Compound	Symmetry	Method	Remark	S (DMFT, 600 K) [μV/K]
Sr2MnRuO6	I4/m	PBEsol+DMFT at 600 K, paramagnetic, with an assumed rate for phonons	sensitive to the assumed scattering	-106.7